{"formula": "Mg3ZnO4", "sg": "Pmmm", "case": "-1% biaxial strain in the (100) plane", "xc": "GGA-PBEsol", "remark": "without LO-TO splitting", "top optical phonon [cm-1]": 571}
{"formula": "MnPt2", "sg": "Pnma", "xc": "GGA-PBEsol", "density of states within about 0.4 eV of the Fermi level [states/eV per atom]": 0.705, "largest spin moment on one atom [μB]": 3.517}
{"formula": "trigonal Ga₇AlTe₂Se₆", "sg": "No. 156", "case": "at 6 GPa", "xc": "HSE06+D3", "lattice constant a [Å]": 3.721, "lattice constant c [Å]": 30.40, "density [g/cm³]": 5.668, "mean distance to the nearest neighbour [Å]": 2.428, "shortest distance from Se to its first shell of neighbours [Å]": 2.413, "longest distance from Se to its first shell of neighbours [Å]": 2.433}
{"formula": "trigonal Sr₃PbTi₂O₉", "sg": "No. 164", "case": "at the lattice parameters of Sr₃PbSn₂O₉", "xc": "LDA", "theoretical smallest direct gap [eV]": 2.026}
{"formula": "tetragonal W₂SO₅", "sg": "No. 99", "case": "applied [001]–[110] shear of +3.6%", "xc": "TM", "remark": "doubtful: it relaxed to a cell whose proportions differ from the given one's by over 8%", "energy relative to the unstrained cell [meV/atom]": 0.072, "shear stress [GPa]": 0.225}
{"formula": "orthorhombic TaTi₃Co₁₂", "sg": "No. 71", "case": "at 4.5 GPa", "xc": "r²SCAN", "remark": "doubtful", "lattice constant a [Å]": 4.957, "lattice constant b [Å]": 7.595, "lattice constant c [Å]": 9.920, "density [g/cm³]": 9.176, "mean distance to the nearest neighbour [Å]": 2.465, "shortest distance from Ti to its first shell of neighbours [Å]": 2.458}
{"formula": "orthorhombic ordered Zn₀.₅Mg₀.₅Se", "sg": "No. 26", "xc": "OFR2", "hole mass (harmonic mean over directions) [m_e]": 0.429}
{"formula": "Mg2Cd2ZnSe5", "sg": "Imm2", "xc": "GGA-PBEsol", "elastic Debye temperature [K]": 214.6}
{"formula": "GdNbO4", "sg": "C2/c", "case": "+1% uniaxial strain along [010]", "xc": "HSE", "hole mass (harmonic mean over directions) [m_e]": 1.566, "largest spin moment on one atom [μB]": 6.939}
{"formula": "tetragonal CdLa₅S₈", "sg": "No. 82", "xc": "r2SCAN+SOC", "energy of formation [eV/atom]": -2.24}
{"formula": "orthorhombic Sr₄Rh₃P", "sg": "No. 25", "xc": "rMS-RPBEl", "density of states within about 0.2 eV of the Fermi level [states/eV per atom]": 0.686}
{"formula": "cubic AgBC₄N₄", "sg": "No. 215", "case": "+0.8% biaxial strain parallel to (001)", "xc": "LDA", "volume [Å³/atom]": 17.9}
{"formula": "tetragonal VNi", "sg": "No. 123", "case": "under uniaxial strain of +1% in the [001] direction", "xc": "TM", "density of states within about 0.2 eV of the Fermi level [states/eV per atom]": 0.895, "mean Fermi velocity [10⁵ m/s]": 3.647, "energy relative to the unstrained cell [meV/atom]": 0.897, "uniaxial stress, positive in tension [GPa]": 2.870}
{"formula": "orthorhombic ordered Ga₀.₂₅Al₀.₇₅P", "sg": "No. 25", "case": "-0.75% biaxial strain parallel to (100)", "xc": "HSE", "theoretical band gap [eV]": 2.21}
{"formula": "V2RhPd", "sg": "P4/mmm", "xc": "HISS", "volume [Å³/atom]": 13.4}
{"formula": "NaLiSn2Cl6", "sg": "R3", "xc": "MACE-MPA-0 (machine-learned potential)", "remark": "without LO-TO splitting", "top optical phonon [cm-1]": 248}